First-principles data

An O monovacancy neighboring a H interstitial defect in cuprite (Cu2O) (charge +1, D2d but nearly Td symmetry, local vibrational mode: the highest of 2, 2-fold degenerate) was studied in HSE06 at r²SCAN's lattice (remark: the H fills the vacancy), where its harmonic wavenumber (72-site cell, one k-point) equals 1269 cm-1.

Zr on Hf's site in HfO2 (space group Pca21) (with the pure elements as reservoirs) was studied in hybrid DFT (HSE06) (remark: a hybrid suits this metal reservoir poorly; not checked against measurements), where its formation energy with Fermi level in mid gap equals 0.12 eV, its most stable charge with Fermi level in mid gap equals 0.00 e, its formation energy with Fermi level at valence band top (charge 0) equals 0.12 eV and its formation energy with Fermi level at valence band top (charge -4) equals 22.48 eV.

polar orthorhombic (Pca21) Hf0.5Zr0.5O2 with Ti on 6.25% of the cation sites ((001) film at +2% biaxial strain, one quasi-random Hf15Zr15Ti2O64 cell, uniform polarization reversal with the polar and spacer layers swapping roles) was studied in HSE06 on r²SCAN+rVV10 geometries (remark: not checked against measurements; the path passes a structure below both polar states; may be too low, as this method's own top may lie elsewhere), where its switching barrier equals 0.6 meV per formula unit.

SiCl4 on bare beta-Ga2O3(010) (coverage 0.73 per nm², reacted: split into SiCl2 (on O) and 2 × Cl (on Ga), 2 Si-Cl bonds opened) was studied in ωB97M-V//r²SCAN+rVV10 (remark: not checked against measurements; the surface is metastable, as it has a lower form; other products may be lower), where its reactive adsorption energy from the gas (negative if exothermic) equals -5.36 eV.

Within CCSD(T)//ωB97X-D3(BJ), the gas-phase electron-impact dissociative ionization e + W(CO)2(NO) → W(CO)2⁺ + NO + 2e (remark: not checked against measurements; a large triples correction; a ground state's spin is unsure) is found to have a thermochemical threshold energy at 0 K of 10.64 eV.

the reaction Rh(Me-amd)(CO)2* → Rh(CO)2* + Me-amd* on Si-terminated MnP-type RhSi(011) (axes b < a < c) (Me-amd: N,N'-dimethylacetamidinate) was studied in r²SCAN+rVV10//rev-vdW-DF2 (remark: this method puts whole depositions too far uphill), where its reaction energy (each species adsorbed separately) equals -0.72 eV.

Within DFT (r2SCAN), a Si dangling bond (backed by two O and one Si) near the interface of SiO2 on Si0.75Ge0.25(110) strained to Si (1.4 Å into the amorphous SiO2 from interface 1, total charge +1, reaction: Si-H + H on an anion → bare Si + H2) (remark: one path at one site in one model; the same calculation in HSE06 missed its lab check) is found to have a forward barrier of 0.33 eV, a reverse barrier of 0.31 eV and a reaction energy (final less initial state) of 0.02 eV.

The etch step (*O)SiF3 + FNO(g) → *ONO + SiF4(g) (FNO breaking the last Si-O back bond; once the site has reacted with 2 HF) on noncrystalline SiO2 surface with 4.1 OH per 100 Å² (Si center with bond distances of 1.56, 1.57 and 1.57 Å to F and 1.60 Å to O before reaction, 1.60 Å bond cleaved, 1.45 nm² simulation cell) was studied in RPBE//r²SCAN+rVV10 (remark: not checked against measurements; one patch of a glass that a learned potential made; one site of one small amorphous model; the surface is metastable, as it has a lower form), where its adsorption energy before reaction (negative if bound) equals 0.01 eV, its reaction energy (from the separated reactants to the separated products) equals -0.17 eV, its reaction energy (from the separated reactants to the adsorbed products, before desorption) equals 0.31 eV and its desorption energy of the gaseous product equals -0.48 eV.

The reaction O-H* + Si2H6 → O-SiH3* + SiH4 on non-crystalline Al2O3 with 7.2 surface OH groups per square nanometer (in-plane cell area 1.11 nm²) was studied in r²SCAN+rVV10 (remark: this method missed its lab check on barriers; includes a surface proton's move; one patch of a glass that a learned potential made; other bonds change too; the slab has a lower form), where its activation barrier (from the adsorbed state) equals 0.98 eV.

An N atom (bonded to 2 C and Si; one of 3 alike) of intact adsorbed SiH(NMe2)3 on Ir(111), with a quarter layer of O in fcc hollows (2×2) (coverage 0.98 per nm²) was studied in r²SCAN+rVV10 (remark: at best metastable, as a reacted form is lower), where its bond length N-C equals 1.45 Å, its bond length N-Si equals 1.69 Å and its height above the adsorbate-free surface's top heavy atom equals 2.7 Å.

Within rev-vdW-DF2, tetragonal ZnP4 (space group P4_12_12) is found to have a volume of 18.4 Å³ per atom.

Within PBEsol on r²SCAN geometries, an extra K atom in amorphous Ta4N5 (relaxed from the largest voids, mean over sites) (remark: not checked against measurements; a learned potential made the glass) is found to have a solution energy (against bulk K) of 0.34 eV.

the gas-phase dissociation Si(allyl)(OMe)3 → Si(allyl)(OMe)2 + OCH3 was studied in B2GP-PLYP-D3(BJ)//ωB97X-D3(BJ) (remark: not checked against measurements), where its bond dissociation energy at 0 K equals 5.14 eV.

Within optB88-vdW//rev-vdW-DF2, the RuH2(PF3)2* fragmentation step giving RuH2(PF3)* + PF3* on an Ru(0001) slab (remark: the same calculation in rev-vdW-DF2 missed its lab check; a ligand is bound by another atom than usual; an earlier saddle may be higher) is found to have an activation barrier from the adsorbed reactant of 0.45 eV.

Within a mean-field microkinetic model on optB88-vdW//rev-vdW-DF2 (worse than guessing on published processes), the thermal ALD cycle MoO2I2 / purge / Al(CH3)3 / purge for Mo on Mo(321) (doses: 10 Pa for 2 s then 100 Pa for 10 s, with 5 s purges) (remark: this model missed its lab check; every site acts as a step edge in the model; saturation is unsure, as dense layers rebuild the surface; no growth of Mo, with solid C favoured; that may be false, as this functional puts deposition too far uphill) is found to have a net Mo growth per cycle (100 °C) of 0.00 atoms/nm².

A Pt substitutional on Zn in rhombohedral GaInZnO4 (space group R3m) (ordered host, defect charge +2, spin moment 2 μB per defect, carrier scattering of phonons omitted, defect density 1E20/cm³, 300 K, single-mode RTA) was studied in r²SCAN + T-matrix and Boltzmann transport (remark: this method missed its lab check on dopants that give free carriers; the defect's scattering is probably a little low; leaves out scattering by the defect's spin or reorientation; the real, disordered material conducts heat much less well), where its phonon frequency (below which 50% of the heat is carried) equals 1.9 THz and its phonon mean free path (below which 50% of the heat is carried) equals 73 nm.

Within ωB97M-V//ωB97X-D3(BJ), the separation of gas-phase Co(OAc) into neutral Co and OAc fragments (remark: not checked against measurements) is found to have a bond dissociation energy at 0 K of 4.10 eV.

Within DFT (r2SCAN), H_i near the interfaces of the HfO2/SiO2/Si(001) stack (1.6 Å into the amorphous SiO2 from interface 1, the upper (001) face of Si against SiO2, bonded to 1 Si at charge +1, bonded to 1 Si at charge -1, Fermi level at the VBM of Si, against H2 molecules) (remark: one site in one model; probably a metastable form; not checked against measurements) is found to have a formation energy (charge 0) of 2.32 eV.

Within HSE06 on r²SCAN geometries, an O atom (bonded to 2 In and 2 Zn at 1.98 to 2.15 Å) in amorphous In-Ga-Zn oxide (In:Ga:Zn = 2:1:1) (defect-free, quenched sample 2) (remark: such values missed their lab check; a learned potential made the glass) is found to have a quadrupole coupling C_Q of ¹⁷O of -1.55 MHz.

A Br atom (bonded to Ti of the surface) of reacted HBr (split into Br (on Ti) and H (on Si and Ti)) on bare C54-TiSi2(001) (coverage 0.64 per nm²) was studied in PBEsol ΔSCF on r²SCAN+rVV10 geometries (remark: its lab check passed, but had no case like this; the thin slab distorts; the surface is metastable, as it has a lower form; other products may be lower), where its core-level Br 3d5/2 binding energy (from the Fermi level, calibrated to one measured line) equals 68.56 eV.

Within HSE06//r²SCAN+rVV10, H-terminated Si(111) (one H per top Si atom) with 3.5 HCl per nm² adsorbed (1.15 nm² slab cell) (remark: a rebuilt layer, which a real surface needn't reach; r2SCAN+rVV10 missed its lab check on level shifts) is found to have a highest occupied level of the slab (relative to vacuum) of -5.69 eV and a lowest unoccupied level of the slab (relative to vacuum) of -3.86 eV.

F⁻-induced Si–H bond scission in the SiGe model cluster Si(GeH3)2F–H in water (microsolvated by 3 extra waters, 1 mol/L etchant, associative route) was studied in ωB97M-V/C-PCM//B3LYP-D4 (remark: this method missed its lab check; the change with temperature is unreliable), where its log10 of the Eyring rate per bond in s⁻¹ (80 °C, 1 mol/L of etchant) equals -2.6.

Within PBE0-D3(BJ), the gas-phase reaction CH3NHCH2CH2N(CH3)CH3 → CH3N(CH3)CHCH2 + CH3NH2 is found to have a magnitude of the transition state's imaginary frequency of 1005 cm-1, a C-H distance in the transition state (breaking bond) of 1.747 Å, a C-N distance in the transition state (breaking bond) of 1.531 Å and a N-H distance in the transition state (forming bond) of 1.141 Å.

the elementary step SiF2I2* → SiFI2* + F* on the Si-terminated (011) surface of IrSi (axes b < a < c) was studied in r²SCAN+rVV10//rev-vdW-DF2 (remark: not checked against measurements), where its reaction energy (each species adsorbed separately) equals -1.93 eV.

rock salt GaN with Ca on 33.3% of the cation sites and Ta on 16.7% of the cation sites (stress-free, one quasi-random Ga24Ca16Ta8N48 cell) was studied in DFT-PBEsol (remark: the same calculation in r2SCAN+rVV10 missed its lab check), where its energy relative to the wurtzite phase equals 85.9 meV per formula unit.

Within r²SCAN+rVV10, O/NiAl(110) with 17.3 O atoms nm⁻² adsorbed on the originally clean surface (0.92 nm² slab cell) (remark: a rebuilt layer, which a real surface needn't reach; from a provisional projection; r2SCAN+rVV10's magnetism here may be an artefact) is found to have a mean ICOHP of the intact back bonds to Ni before the modification (lifted surface Al bonded to 2 O of the added atoms) of -1.35 eV and a mean ICOHP of the intact back bonds to Ni after the modification (lifted surface Al bonded to 2 O of the added atoms) of -2.19 eV.

thermal ALD of CoSi on the cobalt/silicon-terminated (100) face of CoSi with Co(acac)2 in the first half-cycle and SiH3N(CH3)2 in the second (doses: 10 Pa for 2 s then 100 Pa for 10 s, with 5 s purges, acac: acetylacetonate) was studied in a mean-field microkinetic model on rev-vdW-DF2 (worse than guessing on published processes) (remark: this model missed its lab check; growth from the precursor alone may be false; the model has no sink for the precursor's carbon, so any that stays limits growth; no growth of CoSi, with solid SiO2 favoured; that may be false, as this functional puts deposition too far uphill), where its net Co growth per cycle (200 °C) equals 0.00 atoms/nm² and its net Si growth per cycle (200 °C) equals 0.00 atoms/nm².

surface-bound AlH(CH3)Br on aluminum-terminated Al3Ti(110) was studied in optB88-vdW//rev-vdW-DF2 (remark: the same calculation in rev-vdW-DF2 missed its lab check), where its adsorption energy (negative if bound) equals -1.81 eV and its formation energy (against Al(s), HBr(g), CH4(g) and H2(g)) equals -2.03 eV.

Within PBE0-D3(BJ)//ωB97X-D3(BJ), the gas-phase dissociation SnMe3F → SnMe3 + F (remark: not checked against measurements) is found to have a bond dissociation energy at 0 K of 5.18 eV.

Within HISS + transition-state theory with r²SCAN prefactors, interstitial H in amorphous In-Ga-Zn oxide (In:Ga:Zn = 2:1:3) (162-atom sample no. 6) (remark: a learned potential made the glass; the activation energy is too high, to judge by measurements) is found to have an activation energy of the defect's diffusivity (charge +1, 100 to 400 °C) of 1.50 eV and a log10 of the diffusivity's Arrhenius prefactor in cm²/s (charge +1, 100 to 400 °C) of -1.0.

A Ge substitutional on N in AlN (μ_tot(q = +3) = 2 μB, μ_tot(q = +2) = 3 μB) was studied in DFT (r2SCAN) (remark: one charge is never the lowest (negative U); a lower electronic state was found; such barriers missed their lab check, and real ones can be far lower), where its classical capture barrier from the configuration-coordinate curves (electron capture at charge +3) equals 2.26 eV and its classical capture barrier from the configuration-coordinate curves (hole capture at charge +2) equals 0.19 eV.

wurtzite AlN with La on 25% of the cation sites (stress-free, one quasi-random Al36La12N48 cell) was studied in DFT-PBEsol (remark: the same calculation in r2SCAN+rVV10 missed its lab check), where its optical permittivity perpendicular to c equals 6.18 and its optical permittivity along c equals 6.23.